Calculated properties

Compound  Symmetry  Case  Functional  Ionization energy [eV]
Zn2OSe  I-42d  (110) surface, 3.6 Å film  DFT-r2SCAN  6.4